cyclo-C(CH$_{2}$CH$_{3}$)(O)CHCHCHCHCH adsorption structure on Mo(110) | rev-vdW-DF2 (remark: this method missed its lab check) | E$_{form}$ (ref. CH$_{4}$(g), H$_{2}$O(g), H$_{2}$(g)) 4.84 eV